Calculated properties

N4 Ru1 Ti2 W1 (P$\bar{6}$m2) by PBEsol → atomic volume 9.7 Å3/atom
Cr1 Ni9 Sc2 (P4/mmm) by PBEsol → enthalpy of formation -0.28 eV/atom